DFT results

Ta3 V1 W4 (No. 65) | HISS+SOC | electronic density of states near the Fermi level (within about 0.2 eV): 0.670 states/eV per atom
Ag1 La1 Pt4 (No. 216) | PBEsol | electronic density of states near the Fermi level (within about 0.2 eV): 0.735 states/eV per atom | polycrystalline shear modulus in the Voigt-Reuss-Hill approximation: 72.83 GPa | VRH Young's modulus: 192.6 GPa | C11: 258.1 GPa | C12: 142.3 GPa | C44: 84.90 GPa
N1 Ta1 Ti3 (No. 221) | PBEsol | electronic density of states near the Fermi level (within about 0.2 eV): 0.566 states/eV per atom | polycrystalline shear modulus in the Voigt-Reuss-Hill approximation: 98.21 GPa | VRH Young's modulus: 251.9 GPa | C11: 295.2 GPa | C12: 141.7 GPa | C44: 115.8 GPa
Hf1 Se3 Te1 Zr1 (No. 156), (0001) biaxial strain, ε = +2% | LDA+SOC | electronic density of states near the Fermi level (within about 0.2 eV): 0.201 states/eV per atom
Pb4Bi2O (I4/mmm) | TASK | electronic density of states near the Fermi level (within about 0.2 eV): 0.119 states/eV per atom
Hg1 Pd2 Pt2 (No. 71) | optB86b-vdW | electronic density of states near the Fermi level (within about 0.2 eV): 1.210 states/eV per atom
Au1 C1 Sc2 Ti1 (No. 123), at 4 GPa | r2SCAN | electronic density of states near the Fermi level (within about 0.2 eV): 0.697 states/eV per atom
W3MoN4 (P-6m2) | r2SCAN | electronic density of states near the Fermi level (within about 0.2 eV): 0.487 states/eV per atom
CaNiAlSi2 (I-4m2) | LAK | electronic density of states near the Fermi level (within about 0.2 eV): 0.237 states/eV per atom
Pt1 Ru4 Ti3 (No. 47) | vdW-DF3-opt1 | electronic density of states near the Fermi level (within about 0.2 eV): 0.645 states/eV per atom
Pt2 Si1 (No. 225) | PBEsol | electronic density of states near the Fermi level (within about 0.2 eV): 0.566 states/eV per atom | average vF: 5.032 10⁵ m/s
Ag3 Pd1 Zr4 (No. 123) | HSE06 | electronic density of states near the Fermi level (within about 0.2 eV): 0.875 states/eV per atom
B4 Hf1 Zr3 (No. 8) | SG4 | electronic density of states near the Fermi level (within about 0.2 eV): 0.701 states/eV per atom
CsCl-type LaIn | r2SCAN | electronic density of states near the Fermi level (within about 0.2 eV): 0.463 states/eV per atom | average vF: 4.123 10⁵ m/s | direction-averaged Drude plasma frequency: 3.183 eV | ⟨ρλ⟩ (orientational average): 32.49 10⁻¹⁶ Ω m²
Pd1 Pt2 Sb2 (No. 166) | MS1 | electronic density of states near the Fermi level (within about 0.2 eV): 0.349 states/eV per atom
Al4La (I4/mmm) | PBEsol | electronic density of states near the Fermi level (within about 0.2 eV): 0.542 states/eV per atom | direction-averaged Drude plasma frequency: 5.768 eV | ⟨ρλ⟩ (orientational average): 10.25 10⁻¹⁶ Ω m² | (ρλ)_ab: 11.08 10⁻¹⁶ Ω m² | product of resistivity and electron mean free path along the c direction: 8.911 10⁻¹⁶ Ω m²
Cd1 Sn3 Te4 (No. 123) | LDA | electronic density of states near the Fermi level (within about 0.2 eV): 0.203 states/eV per atom
N2 Nb1 V1 (No. 25), fixed TaNbN₂ cell | HSE12s | electronic density of states near the Fermi level (within about 0.2 eV): 0.055 states/eV per atom
ScZrN (P-6m2), +1.5% biaxial strain in the (11-20) plane, other dimensions held | r2SCAN | electronic density of states near the Fermi level (within about 0.2 eV): 0.340 states/eV per atom | total energy per atom referenced to zero strain: 6.515 meV/atom | mean in-plane stress (negative in compression): 4.198 GPa
NbS (Cm) | HSE06 | electronic density of states near the Fermi level (within about 0.2 eV): 0.129 states/eV per atom
Ir1 Ni2 Pt1 Si2 (No. 99) | r2SCAN | electronic density of states near the Fermi level (within about 0.2 eV): 0.392 states/eV per atom
Ba1 N3 Re1 (No. 63), fixed BaMnN₃ cell | MS-PBEl | electronic density of states near the Fermi level (within about 0.2 eV): 0.284 states/eV per atom
L12 ScRh₃, fixed TaRh₃ cell | BEEF-vdW | electronic density of states near the Fermi level (within about 0.2 eV): 0.878 states/eV per atom | average vF: 4.093 10⁵ m/s
Co3 Ni2 Pd1 (No. 187), -1.5% (112̄0) biaxial strain, out-of-plane dimension fixed | optB88-vdW | electronic density of states near the Fermi level (within about 0.2 eV): 1.072 states/eV per atom | spin polarisation near the Fermi level: -70.95 % | largest local magnetic moment (spin contribution): 1.726 Bohr magnetons
Al3 As2 In1 N2 (No. 156), +1% (112̄0) biaxial strain, out-of-plane dimension fixed | PBEsol | electronic density of states near the Fermi level (within about 0.2 eV): 0.093 states/eV per atom | total energy per atom referenced to zero strain: 2.507 meV/atom | mean in-plane stress (negative in compression): 2.232 GPa
Zr2HgN (Cmcm), on the lattice of Zr2ZnN | HISS | electronic density of states near the Fermi level (within about 0.2 eV): 0.288 states/eV per atom
MgAl5 (P-62m), on the lattice of MgGa5 | AM05 (remark: doubtful) | electronic density of states near the Fermi level (within about 0.2 eV): 0.433 states/eV per atom
Mg4 Sc1 Sr1 (No. 216) | WC | electronic density of states near the Fermi level (within about 0.2 eV): 0.857 states/eV per atom | polycrystalline shear modulus in the Voigt-Reuss-Hill approximation: 20.78 GPa | VRH Young's modulus: 52.35 GPa | C11: 54.60 GPa | C12: 27.23 GPa | C44: 27.49 GPa
Al1 Co2 Fe2 (No. 166) | r2SCAN+rVV10 | electronic density of states near the Fermi level (within about 0.2 eV): 0.422 states/eV per atom | spin polarisation near the Fermi level: -26.32 % | largest local magnetic moment (spin contribution): 2.840 Bohr magnetons
Cu1 Ir1 Mo6 (No. 123) | rMS-RPBEl | electronic density of states near the Fermi level (within about 0.2 eV): 0.757 states/eV per atom
Co2 Ga1 Ge2 (No. 164) | TM | electronic density of states near the Fermi level (within about 0.2 eV): 0.333 states/eV per atom
Re1 S3 Se1 Ta1 (No. 156) | HSE06+D3(BJ) | electronic density of states near the Fermi level (within about 0.2 eV): 0.533 states/eV per atom | polycrystalline shear modulus in the Voigt-Reuss-Hill approximation: 24.89 GPa | VRH Young's modulus: 66.10 GPa | C11: 147.5 GPa | C12: 119.4 GPa | C13: -0.09 GPa